First-principles data

Crystal, Case, Theory, Remark, r(Hf_attacked–O_leaving) [Å], Hf–Cl distance (attacked atom to the molecule's Cl) [Å], Separation between the incoming molecule's Cl and the transferred H [Å], O···H distance (leaving atom to transferred atom) [Å]
amorphous HfO2 network, "reaction Hf-O + HCl → Hf-Cl + H-O of one molecule with one Hf-O bond, in the product formed at one 2.21 Å bond chosen for its low-lying saddle point, between the attacked Hf (bonded to 7 O) and the leaving O (bonded to 3 Hf, at 93° and 122° to the bond)", r²SCAN+rVV10, a learned potential made the glass; other bonds change too; the molecule falls apart with no barrier; the attacked bond doesn't fully break, 2.24, 3.02, 1.76, 1.01